Calculated properties

* La2ScHfPt2 (space group Ibam, No. 72): DFT-r2SCAN real part of the relative permittivity at 633 nm -0.89, dielectric loss factor ε″ at 633 nm wavelength 20